First-principles data

Crystal	Symmetry	System	Method	Remark	Result
L12 NbZn₃	-	-	r2SCAN+rVV10//rev-vdW-DF2	not checked against measurements	harmonic enthalpy of formation at 298 K -0.208 eV/atom
Nb₄AlC₃ MAX phase	-	structure optimized with r2SCAN	PBEsol + Boltzmann transport with a constant relaxation time	the same calculation in r2SCAN missed its lab check on Hall coefficients for a constant mean free path; so anisotropic that a polycrystal's value can lie far from the mean	ordinary weak-field Hall coefficient at 295 K (negative if electron-like) (field along a) -8.48 ×10⁻¹⁰ m³/C; ordinary weak-field Hall coefficient at 295 K (negative if electron-like) (field along c) -3.95 ×10⁻¹⁰ m³/C; ordinary weak-field Hall coefficient at 295 K (negative if electron-like) (averaged over directions) -6.97 ×10⁻¹⁰ m³/C
an isolated pair of neutral Ni and Os atoms	-	lowest electronic state found, positive if the Os end is positive	scalar-relativistic r2SCAN	-	dipole moment (0.8 Å apart) 1.33 D; dipole moment (0.9 Å apart) 1.26 D; dipole moment (1 Å apart) 1.24 D; dipole moment (1.1 Å apart) 1.24 D; dipole moment (1.2 Å apart) 1.11 D; dipole moment (1.3 Å apart) 0.82 D
shorted FeCAP made of (001)-oriented Pca21 Hf₀.₅Zr₀.₅O₂ and Rh(111) electrodes	-	single-domain ordered-alloy slab with 8 cation planes, face-centered cubic rhodium strained to match it, abrupt contacts, P = 0 for cubic fluorite, planes indexed in the direction of P	r2SCAN+rVV10	not checked against measurements; the electrode is strained by up to 5.4%	out-of-plane polar cation-anion offset in cation plane 2 0.30 Å; out-of-plane polar cation-anion offset in cation plane 3 0.31 Å; out-of-plane polar cation-anion offset in cation plane 4 0.31 Å; out-of-plane polar cation-anion offset in cation plane 5 0.32 Å; out-of-plane polar cation-anion offset in cation plane 6 0.32 Å; out-of-plane polar cation-anion offset in cation plane 7 0.34 Å
Al(CH3CH(CH2)CH3)2(CH2CHCH2) adsorbed on Al/Rh-terminated RhAl(110)	-	-	optB88-vdW//rev-vdW-DF2	the same calculation in rev-vdW-DF2 missed its lab check; a bond is so stretched that an adsorbate may be little more than its pieces	adsorption energy (negative if bound) -2.65 eV; formation energy (against Al(s), CH4(g) and H2(g)) 5.58 eV
surface reaction CH₃_ads → CH₂_ads + H_ads on single-crystal Rh(111)	-	-	rev-vdW-DF2	this method missed its lab check	activation barrier from the adsorbed reactant 0.41 eV
diffusion of the pair of substitutional Ge and a vacancy on Si sites along the Σ5 (001) twist grain boundary in diamond-cubic Si	-	with charge 0	r²SCAN	not checked against measurements	segregation energy from the same defect in bulk Si (negative if bound) -2.39 eV
single Mo atom on freestanding pristine monolayer 1H-WSe₂	-	-	RPBE on r2SCAN+rVV10 geometries	not checked against measurements; assumes that the spin changes freely; a lower state that displaces an atom of the sheet isn't counted	barrier to pass through the sheet from its deepest site 0.80 eV
one In atom on free-standing pristine monolayer 1H-MoS2	-	-	RPBE on r2SCAN+rVV10 geometries	the same calculation in r2SCAN+rVV10 missed its lab check	binding energy (at its deepest site, against the free atom, positive if bound) 0.67 eV; energy relative to the free atom (at the transition state for passing through) 6.60 eV
4H-SiC	P63mc	interstitial Ru, 4H polytype, charge +2, atom: Si with 4 C at 1.77 to 2.01 Å and 1 Ru at 2.16 Å, 2.2 Å from the defect	PBEsol ΔSCF on r2SCAN geometries	such values missed their lab check; the frozen core may make Si's shifts 10 to 20% too large	core-level Si 2p binding-energy shift (relative to the same site in the perfect crystal) 1.31 eV; core-level Si 2p binding-energy shift (relative to the mean over Si's sites in the perfect crystal) 1.33 eV
one Ag atom adsorbed on bare NiSi(010) (Pnma, b < a and b < c)	-	-	transition-state theory on r2SCAN+rVV10	this method missed its lab check on barriers; the thin slab distorts; the surface is metastable, as it has a lower form	rate per path of hopping in the easiest direction (25 °C) 5.9e+07 s⁻¹; rate per path of hopping in the easiest direction (100 °C) 4.8e+08 s⁻¹; rate per path of hopping in the easiest direction (250 °C) 5.2e+09 s⁻¹; rate per path of hopping in the easiest direction (400 °C) 1.9e+10 s⁻¹
the reaction Al(CH3)ClF* → Al(CH3)Cl* + F* on Al-terminated γ-TiAl(110)	-	-	r2SCAN+rVV10//rev-vdW-DF2	the same calculation in rev-vdW-DF2 missed its lab check; the slab's lower magnetic state isn't used	activation barrier from the adsorbed reactant 0.69 eV; energy of the transition state relative to the gas-phase reactant -1.33 eV
Ru(0001), with a quarter layer of O in hcp hollows (2×2)	-	B atom (bonded to 3 Cl, and to Ru of the surface) of intact adsorbed BCl3, coverage 0.99 per nm²	RPBE ΔSCF on r2SCAN+rVV10 geometries	its lab check passed, but had no case like this; at best metastable, as a reacted form is lower	core-level B 1s binding energy (from the Fermi level, calibrated to one measured line) 191.22 eV
isolated Cd⁰–Ba⁰ atom pair	-	lowest state identified, spin-unrestricted SCF	scalar-relativistic r2SCAN	-	expectation value of S² (1.4 Å apart) 2.02; expectation value of S² (1.5 Å apart) 2.02; expectation value of S² (1.6 Å apart) 2.02; expectation value of S² (1.8 Å apart) 2.02; expectation value of S² (2 Å apart) 2.02; expectation value of S² (2.2 Å apart) 2.02
an O vacancy near the interface of amorphous HfO2 on amorphous InGa3Zn2O8	-	0.2 Å into the amorphous HfO2 from interface 1, total charge 0, reaction: the O vacancy + H2 → 2 H on its cations	r²SCAN	one path at one site in one model; not checked against measurements	energy of the transition state relative to the neutral site alone and H2 in the gas 1.26 eV
nitrogen incorporated in place of oxygen in an amorphous In-Ga-O network (In-to-Ga ratio of 3 to 1)	-	on a threefold-coordinated O site with In neighbors at 2.14, 2.19 and 2.28 Å in the pristine host	HSE	a learned potential made the glass; not checked against measurements, and a related check on crystals missed; a single hole may be bound too weakly; one site in one model	transition level below conduction band (+1/0) 0.04 eV; transition level below conduction band (0/-1) 0.52 eV; transition level above valence band (+1/0) 2.33 eV; transition level above valence band (0/-1) 1.85 eV
2H-MoSe₂	-	Ti-on-Mo substitution	G0W0 from r2SCAN + r2SCAN+rVV10 relaxation energies	less sure for a partly filled d or f shell; not converged with the cell's size; not checked against measurements	transition level above valence band (-1/-2) 0.73 eV
the gas-phase ion-pair formation e⁻ + GeH2(iPr) → GeH2⁻ + iPr⁺ + e⁻	-	-	CCSD(T)//ωB97X-D3(BJ)	not checked against measurements	thermochemical threshold energy at 0 K 8.26 eV
H₃PO₄-induced Si–O bond scission in Si(CH₃)₂(OH)–OH (low-k OSG cluster model) in water	-	with 3 extra water molecules treated explicitly, 1 mol L⁻¹ etchant, direct pathway involving no adduct	ωB97M-V/C-PCM//B3LYP-D4	this method missed its lab check; the change with temperature is unreliable	log10 of the Eyring rate per bond in s⁻¹ (80 °C, 1 mol/L of etchant) -2.5; log10 of the Eyring rate per bond in s⁻¹ (160 °C, 1 mol/L of etchant) -1.6
initially bare α-quartz SiO2(0001), closed by siloxane bridges, after replacing 0.7 O per nm² by 2 Cl each	-	1.44 nm² cell	r2SCAN+rVV10	-	mean Bader charge (added Cl bonded to 1 Si) -0.78 e; mean Cl-Si bond length (added Cl bonded to 1 Si) 1.999 Å
interstitial O₂ in amorphous In-Ga-O (In:Ga = 1:2)	-	averaged over sites neighbouring voids	DD-PBE0	a learned potential made the glass; not checked against measurements, and a related check on crystals missed	effective correlation energy U 0.32 eV
gaseous PdO	-	name: palladium monoxide	ωB97M-V//ωB97X-D3(BJ)	not checked against measurements	vertical ionization energy 8.93 eV; adiabatic ionization energy 8.90 eV
clean (100) surface of TiN	-	reaction MoO2Cl2 → MoO2Cl* + Cl* at a full inhibitor layer of thiophene (bound by thiophene → C4H3S* + ½ H2; 3.9 per nm²), less one molecule per cell,, cell footprint 1.78 nm²	r2SCAN+rVV10	the inhibitors move aside, over an unknown barrier	reacting Mo-Cl distance at the transition state 4.12 Å; reacting Mo-Ti distance at the transition state 2.97 Å; reacting Cl-Ti distance at the transition state 3.01 Å
O vacancy occupied by two H in amorphous In-Ga-Zn oxide with In:Ga:Zn = 4:1:1	-	averaged over sites	DD-PBE0	a learned potential made the glass; not checked against measurements	transition level below conduction band (+2/0) -0.59 eV; transition level below conduction band (+2/0, after any downhill hop at each charge) -0.56 eV
cubic diamond (C)	-	substitutional Au impurity, defect density 1e20 cm-3, -1 charge state, 2 unpaired spins, electron-phonon scattering not included	HSE06 (partly with r2SCAN force constants) + T-matrix and Boltzmann transport	the same calculation in r2SCAN missed its lab check on dopants that give free carriers; leaves out scattering by the defect's spin or reorientation; rough, as its spin state depends on the k-points	lattice thermal conductivity at 300 K (free paths limited by boundaries to 20 nm) 59.8 W/(m K); lattice thermal conductivity at 300 K (free paths limited by boundaries to 100 nm) 146 W/(m K); lattice thermal conductivity at 300 K (free paths limited by boundaries to 1000 nm) 233 W/(m K)
nickel cluster (n = 2) on a bare MgO(100) substrate	-	most favorable stacked or standing-up configuration	r2SCAN+rVV10	-	shortest Ni-Ni distance within the cluster 2.08 Å; shortest distance to a surface O atom 1.84 Å; net Bader charge on the cluster -0.17 e; net Hirshfeld spin moment on the cluster 2.0 μB; adhesion energy against the free cluster frozen in this shape (positive if bound) 2.03 eV
amorphous In-Zn oxide (In:Zn = 1:3)	-	Zn atom (neighbours O at 1.98, 1.98 and 2.06 Å; H at 1.64 Å; nearest metal Zn at 2.88 Å; 1.64 Å from the defect) at an O vacancy holding two H (charge 0; as two H on metals; the missing O was bonded to 1 In and 3 Zn; nearest metals Zn at 2.1 Å, Zn at 2.1 Å, Zn at 2.3 Å, In at 2.3 Å and Zn at 3.2 Å)	r²SCAN	such values missed their lab check; a learned potential made the glass	quadrupole coupling C_Q of ⁶⁷Zn 19.6 MHz; field-gradient asymmetry η 0.58
dissociative electron attachment to gas-phase SnCl₂(OH)₂ producing SnCl₂(OH)⁻ and OH	-	-	B2GP-PLYP-D3(BJ)//ωB97X-D3(BJ)	not checked against measurements	thermochemical threshold energy at 0 K -0.23 eV
amorphous MoO₃ with 4.1 OH/nm² (model of the native oxide on Mo)	-	reaction O-H* + Hf(NMe2)4 → O-Hf(NMe2)3* + HNMe2 (Hf(NMe2)4 = tetrakis(dimethylamido)hafnium) at a full inhibitor layer of aniline (bound by aniline + OH* → C6H6N* + H2O; 2.7 per nm²), cell footprint 1.46 nm²	r2SCAN+rVV10	not checked against measurements; a structure isn't fully relaxed; one patch of a glass that a learned potential made	reaction energy (from the separated reactants to the separated products) -1.98 eV
gas-phase SiH₂Br fragmenting into SiH₂ and atomic bromine	-	-	r2SCAN-D4//ωB97X-D3(BJ)	not checked against measurements	bond dissociation energy at 0 K 3.40 eV
WN	Pm3̄m	interstitial Zn (Znᵢ) diffusion	PBEsol on r2SCAN geometries	not checked against measurements	migration barrier (in all three dimensions) 5.14 eV; solution energy at the highest saddle (against bulk Zn) 6.75 eV
amorphous Al₂O₃ with 7.2×10¹⁴ OH/cm²	-	reaction Mo(cht)(CO)3 → Mo(cht)(CO)2* + CO (Mo(cht)(CO)3 = tricarbonyl(cycloheptatriene)molybdenum) at a full inhibitor layer of aniline (bound by aniline + OH* → C6H6N* + H2O; 4.5 per nm²), 1.11 nm² supercell, gas pressure 10 Pa	transition-state theory on optB88-vdW//r2SCAN+rVV10	not checked against measurements; a structure isn't fully relaxed; from a constrained structure, not a true saddle; one patch of a glass that a learned potential made; other bonds change too; the slab has a lower form; with estimated vibrations	log10 of the rate constant of the reaction from the adsorbed state in s⁻¹ (250 °C) -73.6